Ti3Rh2Pt (space group P4/mmm, #123), at the lattice parameters of Sc3Rh2Pt by rev-vdW-DF2 => calculated Eg 0.00 eV
LiNbO3-type MgTiO3 (space group R3c) by r2SCAN meta-GGA => static dielectric constant 21.9; vs experiment: MgTiO3 (R-3): static permittivity = 16.5 (ceramic, at microwave frequency, slow cooled)